Calculated properties

formula & case & method & remark & surface segregation energy of a substitutional solute from bulk CuAl2 onto the CuAl2 fracture surface (< 0 when bound) [eV] \\
\hline
W substituting for Cu at the coincidence interface of Al-terminated θ-CuAl2(001) with two sheets of graphene & one solute atom per 1.08 nm², matched at 3:20 surface cells, rotated by 15°, graphene strained by 3.5% and -0.4% & r2SCAN+rVV10 & not checked against measurements; an idealized interface, with no sites tried inside the graphene & -0.13 \\
Si replacing Cu at the coincident-site interface formed by Al-terminated θ-CuAl2(001) and Ta-terminated WC-type TaN(0001) & A = 1.08 nm² per solute, coincidence lattice of 3:15 surface meshes, azimuthal rotation 15°, TaN strained by 0.1% and -3.7% & DFT (r2SCAN) & not checked against measurements; an idealized interface, with no sites tried inside the TaN; the fracture surfaces are metastable; a lower, rearranged form isn't counted; may depend strongly on the coverage; the host has moments that may be an artifact; the conductor would break within itself first & -0.72 \\